First-principles data

Formula, Symmetry, Case, Theory, Remark, Result
Rh5Ni4, I4/mmm, "(001) surface, 7.3 Å film", r2SCAN, -, density of states within about 0.2 eV of the Fermi energy 1.153 states/eV per atom; near-E_F spin polarization -50.71 %; largest single-site spin moment (m_max) 1.085 Bohr magnetons
GdPd2Si, Pnma, "(100) slab, slab thickness = 3.7 Å", r2SCAN, -, density of states within about 0.2 eV of the Fermi energy 0.575 states/eV per atom; near-E_F spin polarization 21.10 %; largest single-site spin moment (m_max) 7.111 Bohr magnetons
TiV6Mn2, C2/m, "(100) slab, slab thickness = 8.8 Å", PBEsol, -, density of states within about 0.2 eV of the Fermi energy 1.294 states/eV per atom
HfZrRuCo, F-43m, "(110) slab, slab thickness = 4.5 Å", r2SCAN, -, density of states within about 0.2 eV of the Fermi energy 0.815 states/eV per atom; near-E_F spin polarization -17.93 %; largest single-site spin moment (m_max) 1.076 Bohr magnetons
ScSe (scandium monoselenide), P-6m2, -, r2SCAN, -, density of states within about 0.2 eV of the Fermi energy 1.380 states/eV per atom; Fermi-surface average of v_F 2.290 10⁵ m/s
WIrRh, -, "(010)-oriented film, ~9 Å thick, indexed on the ordered crystal's axes, outermost Ir replaced by Co", HSE06, -, density of states within about 0.2 eV of the Fermi energy 0.464 states/eV per atom; near-E_F spin polarization 0.98 %; largest single-site spin moment (m_max) 2.030 Bohr magnetons
TaMo10, C2/m, "(110) slab, slab thickness = 8.3 Å", r2SCAN+SOC, -, density of states within about 0.2 eV of the Fermi energy 0.858 states/eV per atom
AuInBi, P6_3mc, "(11-20) slab, slab thickness = 9.0 Å", rMS-RPBEl, -, density of states within about 0.2 eV of the Fermi energy 0.359 states/eV per atom
ZrTi2In5, I4/mmm, -, r2SCAN, -, density of states within about 0.2 eV of the Fermi energy 0.475 states/eV per atom
YSi2 (yttrium disilicide), -, "(110)-oriented film, about 8 Å thick, with lanthanum in place of the outermost yttrium", HISS+SOC, -, density of states within about 0.2 eV of the Fermi energy 0.343 states/eV per atom
LaYPt2, Amm2, -, HISS, -, density of states within about 0.2 eV of the Fermi energy 0.523 states/eV per atom; Fermi-surface average of v_F 5.788 10⁵ m/s
TiAl8, I4/mmm, -, MVS, -, density of states within about 0.2 eV of the Fermi energy 0.487 states/eV per atom
ZrRh2, -, "(100) film, about 11 Å thick, with Pt for the outermost Rh", BEEF-vdW, -, density of states within about 0.2 eV of the Fermi energy 0.784 states/eV per atom
Au2AgInSb, P3m1, "(11-20) slab, slab thickness = 4.3 Å", PBEsol, -, density of states within about 0.2 eV of the Fermi energy 0.189 states/eV per atom
Zr3NbTe8, R-3m, "2D slab, number of layers: 2", LDA, doubtful, density of states within about 0.2 eV of the Fermi energy 0.283 states/eV per atom
Rh5Sn, Cmmm, "(010) slab, slab thickness = 17.4 Å", r2SCAN, -, density of states within about 0.2 eV of the Fermi energy 1.179 states/eV per atom